Computed values

| Formula | Case | Theory | Remark | Overall reaction energy per atom removed [eV] |
|---|---|---|---|---|
| bare CuO(111) | reaction Cu* + 2 HCl(g) + PMe3(g) → Cu vacancy holding 2 H + CuCl2(PMe3)(g) at a top Cu atom (originally bonded to 3 O), 1.39 nm² cell | HSE06-D3(BJ)//r2SCAN+rVV10 | not checked against measurements; another spin state is close in energy; r2SCAN+rVV10 distorts this crystal's cell | -2.19 |